tetragonal CsK2AsO4 in I-42m by r²SCAN+D4 (remark: without LO-TO splitting) -> ω_max(Γ) 792 cm^-1
CdIn2GeSbAs3 in Cm by SevenNet-l3i5 (machine-learned potential) (remark: without LO-TO splitting) -> ω_max(Γ) 220 cm^-1
rhombohedral LaPdCuZn in R3m by HSE06 (remark: without LO-TO splitting) -> ω_max(Γ) 187 cm^-1
C49 hafnium disilicide in Cmcm, +1.5% biaxial strain in the (010) plane by HSE06 (remark: without LO-TO splitting) -> ω_max(Γ) 426 cm^-1